Calculations on an isolated sheet of ScBr3 [R-3, no. 148] (1 layer thick) with HSE06+D3 yield a cleavage energy of 0.13 J/m^2. With GGA-PBEsol, we obtain for the V_Cl^× defect (6-fold site) in CdCs3Cl5 [I4/mcm, no. 140] (periodic cell with 36 atoms) a total spin magnetic moment of the cell of 1 μ_B and a maximum local spin moment of 0.220 μ_B. With GGA-PBEsol, we obtain for AgBaSi [P213, no. 198] a mean atomic volume of 26.5 Å^3/atom. Calculations on ordered Hf0.6Zr0.4S0.4Se1.6 [Cm, no. 8] with DFT-LDA (remark: doubtful: it includes the strain energy of another functional's geometry) yield a formation energy from the elements of -1.46 eV atom⁻¹. Calculations on the Pb_Cd^× defect in ordered Cs1.5Rb0.5CdPb [Pm, no. 6] (supercell size: 32 atoms, reference: pure elements) with r2SCAN+rVV10 yield a ΔEf of 0.29 eV. Calculations on the Ru_Rh defect in Sn2AuRh [P-3m1, no. 164] (substituted fraction x = 1/9) with MS-PBEl yield a density of states within about 0.4 eV of the Fermi energy of 0.454 states/eV per atom. Calculations on the Pd_Ga^× defect in GaPdRh [I4mm, no. 107] (periodic cell with 27 atoms) with BEEF-vdW yield a density of states within about 0.4 eV of the Fermi energy of 0.769 states/eV per atom. Calculations on SnGe4Si [I-4m2] with PET-OMat-S (machine-learned potential) yield a formation energy from the elements of 0.05 eV atom⁻¹. Calculations on the O_F defect (next to 1 Fe and 2 Mg) in FeMgF4 [C2/c, no. 15] (substituted fraction x = 1/16) with HSE (remark: doubtful: it includes the strain energy of another functional's geometry) yield a substitution energy E_sub of 2.55 eV. With SOGGA, we obtain for a (110) thin film of Zn4AgLa5 (about 8 Å thick, with lithium in place of the outermost silver) a vacuum work function of 3.12 eV. With GGA-PBEsol, we obtain for a (100) film of Rh2InSn (about 9 Å thick ({110} on the underlying cubic axes), with Mg for the outermost In) a density of states within about 0.2 eV of the Fermi energy of 0.659 states/eV per atom. Calculations on the V_Au^× defect (next to 1 F) in Au4FBr3 [Cmm2, no. 35] (supercell size: 32 atoms, reference: pure elements) with rVV10 yield a ΔEf of -0.06 eV.